compound  symmetry  functional  formation energy [eV/atom]
chalcopyrite MgGeP2  -  r2SCAN+D3(BJ)-ATM  -0.40
Na2LaBiTeS3  Pm  LDA  -1.27